{"formula": "Ru", "sg": "Fm-3m", "case": "(111) surface, 13.2 Å film", "xc": "PBE", "N(E) within ~0.2 eV of EF [states/eV per atom]": 1.336}
{"formula": "I2O6S", "sg": "C2/c", "xc": "r2SCAN+D4", "calculated minimum vertical band gap [eV]": 2.288}
{"formula": "AgCrS4Ti", "sg": "Imma", "xc": "MACE-MPA-0 (machine-learned potential)", "K0 [GPa]": 84}
{"formula": "C2HfTa(11-20) surface", "sg": "R-3m", "case": "film thickness 8.0 Å", "xc": "PBE", "N(E) within ~0.2 eV of EF [states/eV per atom]": 0.272}
{"formula": "L21 AlCo2Fe", "case": "Ga_Fe, 1 of 8 replaced", "xc": "LDA", "remark": "doubtful: the average over energy may be far from the value at the Fermi level itself, and can even change the other way", "spin polarization near the Fermi level [%]": -12.52}
{"formula": "GaLiS2(100) surface", "sg": "Pmn21", "case": "film thickness 9.5 Å", "xc": "LDA", "electron affinity (EA) [eV]": 3.8}
{"formula": "ordered W0.5Mo0.5Te2", "sg": "Pmn21", "case": "free-standing 2D crystal, N = 4 layers", "xc": "PBE+D3(BJ)", "remark": "doubtful", "electron work function [eV]": 4.4}
{"formula": "Mg6GaSb", "sg": "Pmm2", "case": "Bi substituting for Sb, 1 in 4", "xc": "PBE", "remark": "doubtful: it includes the strain energy of another functional's geometry", "substitution energy E_sub [eV]": 0.2}
{"formula": "Cd2PbSeTe2", "sg": "Cm", "xc": "PET-MAD-S 1.6 (machine-learned potential)", "average volume per atom [Å^3/atom]": 34}
{"formula": "InAl3P4", "sg": "I-42m", "case": "neutral Al vacancy (site 2 of 2), 32-atom cell, from the pure elements", "xc": "PBEsol", "defect formation energy [eV]": 5.0}
{"formula": "Zr3TeS5", "case": "sheet", "xc": "PBEsol", "valence band maximum below the vacuum level [eV]": 5.8}
{"formula": "CGePb2(11-20) surface", "sg": "R3m", "case": "film thickness 4.0 Å", "xc": "r2SCAN+SOC", "remark": "doubtful: it includes the strain energy of another functional's geometry", "surface energy [J/m^2]": 0.5}
{"formula": "rutile HfO2(001) surface", "sg": "P42/mnm", "case": "film thickness 4.8 Å", "xc": "HSE06@PBE", "valence band maximum below the vacuum level [eV]": 6.0}
{"formula": "Al3AsPSb", "sg": "P3m1", "case": "neutral Vac_As, cell size N_atoms = 24", "xc": "r2SCAN", "remark": "doubtful: the moment doesn't fit the electron count, so bands are partly filled on this k-mesh", "total magnetization of the cell [μ_B]": 0.776, "maximum spin magnetic moment on a single atom [μ_B]": 0.054}
{"formula": "Zn2SSe", "sg": "R3m", "case": "(11-20) surface, 7.9 Å film", "xc": "PBE", "avg. NN distance rNN [Å]": 2.338, "film thickness t from the outermost nuclear positions [Å]": 6.512, "separation of the closest pair of atoms [Å]": 2.285}
{"formula": "ordered AlP0.25As0.75", "sg": "Pmm2", "case": "neutral P_As (site 1 of 2), 32-atom supercell, elemental reference states", "xc": "PBEsol", "defect formation energy [eV]": -0.3}
{"formula": "Bi2Te3", "sg": "R-3m", "case": "sheet, 3 layers", "experimental value": "Bi2Te3 (R-3m): electron affinity 5.2 eV", "xc": "r2SCAN+D4", "electron affinity (EA) [eV]": 4.4}
{"formula": "ordered Sn0.25Ge0.625Si0.125", "sg": "P3m1", "case": "In_Sn (next to 3 Ge and 1 Si), 1 of 8 replaced", "xc": "PBE", "remark": "doubtful: it includes the strain energy of another functional's geometry", "substitution energy E_sub [eV]": 0.3}
{"formula": "HfZrTiS6", "sg": "R3", "case": "sheet, 1 layer", "xc": "PET-MAD-S 1.6+D3(BJ) (machine-learned potential)", "cleavage energy Ecl [J/m^2]": 0.4}
{"formula": "Bi2BrCl2I3", "case": "free-standing 2D crystal", "xc": "PBE", "mixing energy relative to isostructural Bi2Br3I3 and Bi2Cl3I3 sheets [meV per atom]": 0.034}
{"formula": "CoFeScTa", "sg": "P4mm", "case": "neutral Co_Ta, cell size N_atoms = 32", "xc": "PBE", "N(E) within ~0.4 eV of EF [states/eV per atom]": 0.711, "spin polarization near the Fermi level [%]": 15.23, "total magnetization of the cell [μ_B]": 8.942, "maximum spin magnetic moment on a single atom [μ_B]": 1.658}
{"formula": "ordered HgS0.5Te0.5", "sg": "R3m", "xc": "PBEsol", "formation enthalpy [eV/atom]": -0.1}
{"formula": "NbSe4W", "sg": "P-6m2", "case": "Bi_W, 1 of 4 replaced", "xc": "LAK", "remark": "doubtful", "N(E) within ~0.4 eV of EF [states/eV per atom]": 0.522}
{"formula": "ordered GaP0.5Sb0.5", "sg": "P3m1", "case": "Sn_Sb, 1 of 9 replaced", "xc": "PBE+D3(BJ)", "N(E) within ~0.4 eV of EF [states/eV per atom]": 0.096}